| compound | symmetry | system | theory | remark | result |
|---|---|---|---|---|---|
| BiBaBS₄ | C2/m, monoclinic | La atom occupying a Ba lattice site | r2SCAN with HSE06 band edges | further charges may be stable | (2+/+) defect level above the top of the valence band 0.71 eV; (2+/+) defect level below the bottom of the conduction band 2.07 eV |
| SnAg₂Se₃ | Imm2, orthorhombic | interstitial H atom | HSE | - | (+/0) defect level above the top of the valence band 0.05 eV; (+/0) defect level below the bottom of the conduction band 0.06 eV |
| MgZnSeS | R3m | S vacancy | r2SCAN with HSE06 band edges | further charges may be stable | (2+/0) defect level above the top of the valence band 1.30 eV; (2+/0) defect level below the bottom of the conduction band 1.73 eV |
| t-ZrO₂ | - | interstitial Pd atom | DD-RSH-CAM | further charges may be stable | (4+/2+) defect level above the top of the valence band 2.46 eV; (4+/2+) defect level below the bottom of the conduction band 4.19 eV; (2+/+) defect level above the top of the valence band 3.42 eV; (2+/+) defect level below the bottom of the conduction band 3.24 eV; (+/0) defect level above the top of the valence band 3.92 eV; (+/0) defect level below the bottom of the conduction band 2.74 eV |
| Sr₂TeF₂ | I4/mmm, tetragonal | N atom occupying a Te lattice site | HSE | - | (+/-) defect level above the top of the valence band 2.00 eV; (+/-) defect level below the bottom of the conduction band 1.12 eV |
| cristobalite-type BAsO₄ | - | N atom occupying an O lattice site | HSE | further charges may be stable | (0/-) defect level above the top of the valence band 3.64 eV; (0/-) defect level below the bottom of the conduction band 3.22 eV |
| Ag2CdZn3Ga2S8 | P1 | Zn vacancy, site 1a at 0.49 0.83 0.76 | r2SCAN with HSE06 band edges | further charges may be stable | (-/2-) defect level above the top of the valence band 1.01 eV; (-/2-) defect level below the bottom of the conduction band 1.66 eV |
| CoBiSe | P2₁3, cubic | P atom occupying a Se lattice site | r2SCAN with HSE06 band edges | - | (0/-) defect level above the top of the valence band 0.01 eV; (0/-) defect level below the bottom of the conduction band 0.82 eV |
| hexagonal BN | - | vacancy on the B sublattice | r2SCAN+rVV10 with HSE06 band edges | - | (-/2-) defect level above the top of the valence band 4.25 eV; (-/2-) defect level below the bottom of the conduction band 1.27 eV; (2-/3-) defect level above the top of the valence band 4.27 eV; (2-/3-) defect level below the bottom of the conduction band 1.25 eV |
| ordered Mg₀.₅Cd₀.₅Te | Pmc2₁, orthorhombic | interstitial H atom | DD-RSH-CAM | - | (+/-) defect level above the top of the valence band 1.59 eV; (+/-) defect level below the bottom of the conduction band 1.37 eV |
| Sr3W2O9 | C2/c | V on W's site | DD-RSH-CAM | - | (3+/2+) defect level above the top of the valence band 0.06 eV; (3+/2+) defect level below the bottom of the conduction band 5.40 eV; (2+/+) defect level above the top of the valence band 1.44 eV; (2+/+) defect level below the bottom of the conduction band 4.02 eV; (+/0) defect level above the top of the valence band 2.24 eV; (+/0) defect level below the bottom of the conduction band 3.22 eV |
| Bi₂O₆Se | Ccce, orthorhombic | N atom occupying an O lattice site, atomic position 16i: 0.16, 0.18, 0.41 | HSE | further charges may be stable | (3+/-) defect level above the top of the valence band 1.95 eV; (3+/-) defect level below the bottom of the conduction band 1.58 eV |
| ordered Ga₀.₇₅Al₀.₂₅P | I4̄2m, tetragonal | Si atom occupying a Ga lattice site, Wyckoff position 2a (0, 0, 0) | r2SCAN with HSE06 band edges | - | (+/0) defect level above the top of the valence band 2.24 eV; (+/0) defect level below the bottom of the conduction band 0.04 eV |
| Sn(SeO3)2 | P21/c | Sb on Sn's site | r2SCAN with HSE06 band edges | - | (+/-) defect level above the top of the valence band 3.25 eV; (+/-) defect level below the bottom of the conduction band 1.70 eV |
| Na2Ge3P3 | C2/m | Na vacancy, site 4i at 0.17 0 0.36 | r2SCAN with HSE06 band edges | further charges may be stable | (0/-) defect level above the top of the valence band 0.25 eV; (0/-) defect level below the bottom of the conduction band 1.48 eV |
| beta-Ga₂O₃ | C2/m, monoclinic | Pt atom occupying a Ga lattice site, atomic position 4i: 0.34, 0, 0.19 | HSE | further charges may be stable | (2+/+) defect level above the top of the valence band 0.05 eV; (2+/+) defect level below the bottom of the conduction band 4.16 eV; (+/0) defect level above the top of the valence band 3.48 eV; (+/0) defect level below the bottom of the conduction band 0.72 eV; (0/-) defect level above the top of the valence band 4.08 eV; (0/-) defect level below the bottom of the conduction band 0.13 eV |
| ferroelectric orthorhombic HfO₂ | - | interstitial C atom | DD-RSH-CAM | further charges may be stable | (4+/2+) defect level above the top of the valence band 3.41 eV; (4+/2+) defect level below the bottom of the conduction band 3.78 eV; (2+/+) defect level above the top of the valence band 4.02 eV; (2+/+) defect level below the bottom of the conduction band 3.17 eV; (+/0) defect level above the top of the valence band 4.08 eV; (+/0) defect level below the bottom of the conduction band 3.11 eV |
| Pb₂SO₄F₂ | C2/c, monoclinic | N atom occupying an O lattice site, 8f lattice site located at 0.09, 0.36, 0.29 | r2SCAN with HSE06 band edges | - | (+/0) defect level above the top of the valence band 0.66 eV; (+/0) defect level below the bottom of the conduction band 4.39 eV; (0/-) defect level above the top of the valence band 1.32 eV; (0/-) defect level below the bottom of the conduction band 3.73 eV |
| ordered ZnSe₀.₂₅S₀.₇₅ | R3m, rhombohedral | Ni atom occupying a Zn lattice site, Wyckoff position 3a (0, 0, 0) | r2SCAN with HSE06 band edges | - | (+/0) defect level above the top of the valence band 0.20 eV; (+/0) defect level below the bottom of the conduction band 2.52 eV; (0/-) defect level above the top of the valence band 2.00 eV; (0/-) defect level below the bottom of the conduction band 0.72 eV |
| SrCaSi | Pnma | La on Sr's site | r2SCAN with HSE06 band edges | - | (+/0) defect level above the top of the valence band 0.85 eV; (+/0) defect level below the bottom of the conduction band 0.01 eV |
| HfSiO4 | I41/amd | B on O's site | r2SCAN with HSE06 band edges | further charges may be stable | (0/-) defect level above the top of the valence band 4.52 eV; (0/-) defect level below the bottom of the conduction band 2.72 eV; (-/2-) defect level above the top of the valence band 5.49 eV; (-/2-) defect level below the bottom of the conduction band 1.76 eV; (2-/3-) defect level above the top of the valence band 6.08 eV; (2-/3-) defect level below the bottom of the conduction band 1.16 eV |
| Ba₃NF₃ | P2₁/m, monoclinic | vacancy on the F sublattice, site multiplicity 2, Wyckoff letter e, coordinates 0.65 0.25 0.61 | r2SCAN with HSE06 band edges | further charges may be stable | (+/0) defect level above the top of the valence band 1.32 eV; (+/0) defect level below the bottom of the conduction band 0.96 eV |
| Sc11Nb3O24 | P1 | Sc vacancy, site 1a at 0.02 0.8 0.68 | HSE | - | (3+/2+) defect level above the top of the valence band 0.58 eV; (3+/2+) defect level below the bottom of the conduction band 4.21 eV; (2+/+) defect level above the top of the valence band 1.30 eV; (2+/+) defect level below the bottom of the conduction band 3.50 eV; (+/0) defect level above the top of the valence band 1.39 eV; (+/0) defect level below the bottom of the conduction band 3.41 eV |
| ordered Ga₀.₂₅Al₀.₇₅N | P4̄3m, cubic | N-on-Al antisite defect | r2SCAN with HSE06 band edges | - | (-/2-) defect level above the top of the valence band 4.23 eV; (-/2-) defect level below the bottom of the conduction band 0.40 eV |